Calculated properties

1. Cu2InGaO4 (P-3m1, No. 164), -2.4% uniaxial deformation along [1-100]: PBEsol E(ε) − E(0) 3.341 meV/atom, uniaxial stress (+ tensile, − compressive) -3.422 GPa
2. Ta2Nb2CrWN6 (P-6, No. 174): PET-OMat-S (machine-learned potential) formation energy per atom -0.77 eV per atom